Calculated properties

CuK5Sb2 [R-3m], ε_biax = +1.2% in the (0001) plane; GGA-PBEsol; a 5.961 Å; length of lattice vector c 27.80 Å; density 2.927 g/cc; average distance from each atom to its closest neighbor 3.159 Å; minimum first-shell coordination distance d_min of Cu 2.469 Å; distance from Cu to its farthest first-shell neighbor 2.469 Å
SnMn2BaO6 [P4/mmm], at 1.5 GPa; GGA-PBEsol; a 3.838 Å; length of lattice vector c 7.611 Å; density 6.840 g/cc; average distance from each atom to its closest neighbor 2.054 Å; minimum first-shell coordination distance d_min of O 1.866 Å; distance from O to its farthest first-shell neighbor 1.940 Å
ReSTe [R3m], at 6 GPa; PBE+D3(BJ); a 3.171 Å; length of lattice vector c 18.82 Å; density 10.52 g/cc; average distance from each atom to its closest neighbor 2.479 Å; minimum first-shell coordination distance d_min of S 2.337 Å; distance from S to its farthest first-shell neighbor 2.337 Å
Ge4SSe3 [Pm], -1% uniaxial strain along [100]; r2SCAN+rVV10; a 4.475 Å; b-axis lattice constant 3.769 Å; length of lattice vector c 10.88 Å; density 5.061 g/cc; average distance from each atom to its closest neighbor 2.506 Å; minimum first-shell coordination distance d_min of Ge 2.410 Å
B2 AuCs; r2SCAN meta-GGA; a 4.280 Å; density 6.989 g/cc; average distance from each atom to its closest neighbor 3.706 Å [experimental value: a = 4.263 Å (CsCl type), density 7.065 g/cm³ (CsCl type)]
CuAu-I ordered In0.5Ga0.5As, at 4.5 GPa; GGA-PBEsol; a 4.059 Å; length of lattice vector c 5.781 Å; density 5.829 g/cc; average distance from each atom to its closest neighbor 2.459 Å; minimum first-shell coordination distance d_min of As 2.424 Å; distance from As to its farthest first-shell neighbor 2.562 Å
Ti2PbBaO6 [P4/mmm], ε_biax = -1.5% in the (001) plane; GGA-PBEsol; a 3.892 Å; length of lattice vector c 7.983 Å; density 7.364 g/cc; average distance from each atom to its closest neighbor 2.117 Å; minimum first-shell coordination distance d_min of Ti 1.946 Å; distance from Ti to its farthest first-shell neighbor 2.023 Å
Sn2C3Si3 [P3m1], at 2 GPa; GGA-PBEsol; a 3.466 Å; length of lattice vector c 11.60 Å; density 4.924 g/cc; average distance from each atom to its closest neighbor 2.026 Å; average of the 4 shortest interatomic distances from the C site 2.085 Å
chalcopyrite AgGaS2 [I-42d], started as I-42d; GGA-PBE; a 5.772 Å; length of lattice vector c 10.62 Å; density 4.540 g/cc; average distance from each atom to its closest neighbor 2.378 Å; minimum distance from Ag to any other atom 2.563 Å [experimental value: a = 5.757 Å, density 4.58 g/cm³]
Pb3ZrTi2O9 [P4mm]; GGA-PBE; a 3.919 Å; length of lattice vector c 13.99 Å; density 7.360 g/cc; average distance from each atom to its closest neighbor 2.035 Å
mullite-type Al2Ga2Bi2O9; GGA-PBEsol; a 7.817 Å; b-axis lattice constant 8.221 Å; length of lattice vector c 5.774 Å; density 6.761 g/cc; average distance from each atom to its closest neighbor 1.898 Å
NiTa2O6 [P-1], -1% biaxial strain in the (001) plane; GGA-PBEsol; a 4.929 Å; b-axis lattice constant 7.308 Å; length of lattice vector c 9.238 Å; density 7.935 g/cc; average distance from each atom to its closest neighbor 1.846 Å; minimum first-shell coordination distance d_min of Ta 1.771 Å
LiNiP2O7 [C2], +1.6% biaxial strain in the (100) plane; r2SCAN meta-GGA; a 6.521 Å; b-axis lattice constant 8.023 Å; length of lattice vector c 4.509 Å; density 3.529 g/cc; average distance from each atom to its closest neighbor 1.605 Å; minimum first-shell coordination distance d_min of Ni 1.902 Å
Zr3TiN2 [Pm]; GGA-PBEsol; a 5.278 Å; b-axis lattice constant 3.212 Å; length of lattice vector c 10.48 Å; density 6.532 g/cc; average distance from each atom to its closest neighbor 2.176 Å; β (conventional cell) 90.08 degrees
WTa [Cmmm], -1.5% [001] uniaxial strain; GGA-PBE; a 3.258 Å; b-axis lattice constant 4.641 Å; length of lattice vector c 4.487 Å; density 17.86 g/cc; average distance from each atom to its closest neighbor 2.773 Å; minimum first-shell coordination distance d_min of Ta 2.773 Å
NiPdSi2 [P2_1/m]; GGA-PBE; a 5.419 Å; b-axis lattice constant 3.414 Å; length of lattice vector c 5.920 Å; density 6.711 g/cc; average distance from each atom to its closest neighbor 2.350 Å; β (conventional cell) 90.44 degrees
RbAsF6 [R-3], -0.8% uniaxial strain along [0001]; GGA-PBE; a 5.676 Å; density 3.175 g/cc; average distance from each atom to its closest neighbor 1.926 Å; minimum first-shell coordination distance d_min of Rb 2.975 Å; distance from Rb to its farthest first-shell neighbor 2.975 Å
W4GeSi7 [Pm]; GGA-PBE; a 4.574 Å; b-axis lattice constant 4.590 Å; length of lattice vector c 7.942 Å; density 10.00 g/cc; average distance from each atom to its closest neighbor 2.608 Å; β (conventional cell) 90.20 degrees
ZrHf2Y [P-6m2], at 1.5 GPa; GGA-PBEsol; a 3.223 Å; length of lattice vector c 10.28 Å; density 9.639 g/cc; average distance from each atom to its closest neighbor 3.114 Å; minimum first-shell coordination distance d_min of Y 3.223 Å; distance from Y to its farthest first-shell neighbor 3.271 Å
Mn2Cs3F9 [P6_3/mmc]; PBE+U; a 6.421 Å; length of lattice vector c 15.56 Å
SiO2 [C2/c], -1.5% uniaxial strain along [100]; r2SCAN meta-GGA; a 8.799 Å; b-axis lattice constant 4.881 Å; length of lattice vector c 8.751 Å; density 2.299 g/cc; average distance from each atom to its closest neighbor 1.607 Å; minimum first-shell coordination distance d_min of O 1.602 Å [experimental value: unstrained SiO2 (amorphous, fused quartz): density 2200 kg/m³ (298 K)]
ReSnS3Se [P3m1], ε_biax = -1.5% in the (0001) plane; PBE+D3(BJ); a 3.394 Å; length of lattice vector c 23.85 Å; density 6.702 g/cc; average distance from each atom to its closest neighbor 2.506 Å; minimum first-shell coordination distance d_min of S 2.402 Å; distance from S to its farthest first-shell neighbor 2.571 Å
ordered In0.5Ga0.5Se, free-standing 2D crystal; GGA-PBEsol; a 3.861 Å; average distance from each atom to its closest neighbor 2.554 Å; distance between the outermost atomic planes 5.094 Å
NiPtGe [I-4m2]; GGA-PBE; a 3.869 Å; length of lattice vector c 6.206 Å; density 11.67 g/cc; average distance from each atom to its closest neighbor 2.480 Å; minimum first-shell coordination distance d_min of Ge 2.480 Å; distance from Ge to its farthest first-shell neighbor 2.480 Å